First-principles data

Y3MnGaS7 in P6_3, at 300 kelvin / r2SCAN / lattice thermal conductivity 1.9 W/(m K) / isotopically pure lattice thermal conductivity 1.9 W/(m K) / lattice thermal conductivity in 100 nm grains 1.4 W/(m K) / lattice thermal diffusivity 1.0 mm²/s / isochoric heat capacity 1.82 MJ/(m³ K) / heat capacity weighted anharmonic linewidth percent of frequency 2.4
Cs2Co3S4 in Ibam, at 300 kelvin / r2SCAN / lattice thermal conductivity (a) 2.6 W/(m K) / lattice thermal conductivity (b) 2.5 W/(m K) / lattice thermal conductivity (c) 1.3 W/(m K)